Simulation summary

With PBEsol, we obtain for Ti2Sn [P63/mmc] (-0.5% biaxial strain in the (0001) plane) (remark: doubtful) an average DOS within approximately ±0.2 eV of the Fermi level of 0.609 states/eV per atom.

With RPBE, we obtain for the hafnium tantalum zirconium silicide HfTaZr2Si4 [Pmmm, #47] (in the unit cell of HfTaTi2Si4) an average DOS within approximately ±0.2 eV of the Fermi level of 0.485 states/eV per atom.

With r²SCAN+D4, we obtain for CuGaO2 [R3m] (at 6 GPa) an average DOS within approximately ±0.2 eV of the Fermi level of 0.349 states/eV per atom and a mean magnitude of the group velocity on the Fermi surface of 1.763 10⁵ m/s.

With PBE, we obtain for the lanthanum ruthenium aluminum oxide La2RuAlO6 [P4/mmm, #123] an average DOS within approximately ±0.2 eV of the Fermi level of 0.281 states/eV per atom, a Voigt–Reuss–Hill shear modulus of 73.98 GPa, a Young's modulus (Voigt–Reuss–Hill average) of 196.8 GPa, an elastic stiffness c11 of 275.8 GPa, an elastic stiffness c12 of 167.5 GPa and an elastic stiffness c13 of 119.7 GPa.

Calculations on the chromium gallium boride Cr3GaB4 [Pmmm, #47] with PBE yield an average DOS within approximately ±0.2 eV of the Fermi level of 0.580 states/eV per atom.

Calculations on the yttrium titanium sulfide YTiS3 [Pm-3m, #221] with PBEsol (remark: doubtful) yield an average DOS within approximately ±0.2 eV of the Fermi level of 0.374 states/eV per atom.

With PBEsol, we obtain for the hafnium platinum silicide HfPtSi4 [Amm2, #38] (P = 4 GPa) an average DOS within approximately ±0.2 eV of the Fermi level of 0.474 states/eV per atom.

With r2SCAN, we obtain for the nickel cadmium germanide Ni4Cd3Ge3 [P2/m, #10] (P = 20 GPa) an average DOS within approximately ±0.2 eV of the Fermi level of 0.289 states/eV per atom.

With PBE+D3(BJ), we obtain for PbGeAs2 [R3m, #160] an average DOS within approximately ±0.2 eV of the Fermi level of 0.157 states/eV per atom and a mean magnitude of the group velocity on the Fermi surface of 3.449 10⁵ m/s.

Calculations on Pd3Co3Si2Ge [Pm, #6] (+6.75% shear, axes [001] and [010]) with optB88-vdW yield an average DOS within approximately ±0.2 eV of the Fermi level of 0.800 states/eV per atom, a spin polarization near E_F of -42.49 % and a highest spin moment of any atom of 0.984 μ_B.

Calculations on LaVO2S [P4/mmm, #123] with PBEsol yield an average DOS within approximately ±0.2 eV of the Fermi level of 0.557 states/eV per atom and a spin polarization near E_F of 28.75 %.

With TPSS, we obtain for Sr2TiMnS6 [Fm-3m] an average DOS within approximately ±0.2 eV of the Fermi level of 0.312 states/eV per atom, a spin polarization near E_F of -27.16 % and a highest spin moment of any atom of 2.503 μ_B.

With PBE, we obtain for LiPt7 intermetallic [Fm-3m, #225] an average DOS within approximately ±0.2 eV of the Fermi level of 1.060 states/eV per atom.

With PW91, we obtain for B2 RuAl [Pm-3m] an average DOS within approximately ±0.2 eV of the Fermi level of 0.815 states/eV per atom and a mean magnitude of the group velocity on the Fermi surface of 5.437 10⁵ m/s.

With SCAN, we obtain for CoNiAu2Sn4 intermetallic [C2/m, #12] (biaxially strained by -4.5% in the (001) plane, cell otherwise fixed) an average DOS within approximately ±0.2 eV of the Fermi level of 0.381 states/eV per atom.

Calculations on Mg7Ti intermetallic [P-6m2, #187] ((0001) plane strained biaxially by +1.5%) with AM05 yield an average DOS within approximately ±0.2 eV of the Fermi level of 0.671 states/eV per atom, a spin polarization near E_F of 6.57 % and a highest spin moment of any atom of 1.187 μ_B.

With TPSS, we obtain for Cr2HfTiN4 [P2/m] (+2.4% shear strain between [100] and [010]) (remark: doubtful) an average DOS within approximately ±0.2 eV of the Fermi level of 0.243 states/eV per atom, a spin polarization near E_F of -77.85 % and a highest spin moment of any atom of 2.335 μ_B.

Calculations on the zirconium tungsten carbide ZrWC2 [R-3m, #166] with vdW-DF-C09 yield an average DOS within approximately ±0.2 eV of the Fermi level of 0.283 states/eV per atom and a mean magnitude of the group velocity on the Fermi surface of 6.016 10⁵ m/s.

With rev-vdW-DF2, we obtain for TaNbAsP [Imm2, #44] an average DOS within approximately ±0.2 eV of the Fermi level of 0.153 states/eV per atom and a mean magnitude of the group velocity on the Fermi surface of 3.279 10⁵ m/s.

With r2SCAN, we obtain for TiRu3Al2 intermetallic [P-3m1, #164] an average DOS within approximately ±0.2 eV of the Fermi level of 0.567 states/eV per atom.

Calculations on Si5CGe4 [R3m] (-1% uniaxial strain along [0001]) with PBEsol yield an average DOS within approximately ±0.2 eV of the Fermi level of 0.098 states/eV per atom, a total energy per atom referenced to zero strain of 1.155 meV atom⁻¹ and a uniaxial stress σ (positive in tension) of -1.947 GPa.

Calculations on CdIn2GeO6 [P-6m2, #187] (P = 4 GPa) with PBE yield an average DOS within approximately ±0.2 eV of the Fermi level of 0.087 states/eV per atom.

With PBE, we obtain for PdAg3 intermetallic [Cmmm, #65] an average DOS within approximately ±0.2 eV of the Fermi level of 0.297 states/eV per atom and a mean magnitude of the group velocity on the Fermi surface of 9.049 10⁵ m/s.

Calculations on the zirconium hafnium silicide ZrHfSi2 [Pmmm, #47] with r2SCAN yield an average DOS within approximately ±0.2 eV of the Fermi level of 0.393 states/eV per atom and a mean magnitude of the group velocity on the Fermi surface of 4.785 10⁵ m/s.

Calculations on Sn4Ge3Si3 [Imm2] (-1.5% uniaxial strain along [001]) with r2SCAN (remark: doubtful) yield an average DOS within approximately ±0.2 eV of the Fermi level of 0.042 states/eV per atom.

Calculations on Fe2Ni intermetallic [P-3m1, #164] with TPSS yield an average DOS within approximately ±0.2 eV of the Fermi level of 1.128 states/eV per atom, a mean magnitude of the group velocity on the Fermi surface of 2.868 10⁵ m/s, a spin polarization near E_F of -69.09 % and a highest spin moment of any atom of 2.564 μ_B.

Calculations on the tantalum titanium palladium silicide TaTi2PdSi4 [Pmmm, #47] with PBEsol yield an average DOS within approximately ±0.2 eV of the Fermi level of 0.697 states/eV per atom.

With vdW-DF2, we obtain for the zinc zirconium hydride ZnZrH6 [R-3m, #166] (P = 20 GPa) (remark: doubtful) an average DOS within approximately ±0.2 eV of the Fermi level of 0.029 states/eV per atom.

With r2SCAN, we obtain for a free-standing 2D crystal of Nb2S3Se an average DOS within approximately ±0.2 eV of the Fermi level of 0.714 states/eV per atom.

Calculations on In2AsBi [P-4m2, #115] with LDA yield an average DOS within approximately ±0.2 eV of the Fermi level of 0.441 states/eV per atom and a mean magnitude of the group velocity on the Fermi surface of 9.414 10⁵ m/s.

Calculations on Mn4Se3Te [Cm] (on the lattice of Zn4Se3Te) with PBEsol yield an average DOS within approximately ±0.2 eV of the Fermi level of 0.736 states/eV per atom, a spin polarization near E_F of -50.99 % and a highest spin moment of any atom of 4.197 μ_B.

With LDA, we obtain for the molybdenum gallium arsenide MoGaAs [I4mm, #107] ((110) plane strained biaxially by +1.6%) an average DOS within approximately ±0.2 eV of the Fermi level of 0.249 states/eV per atom, a mean magnitude of the group velocity on the Fermi surface of 3.645 10⁵ m/s, a total energy per atom referenced to zero strain of 9.457 meV atom⁻¹ and a mean in-plane stress (negative in compression) of 6.113 GPa.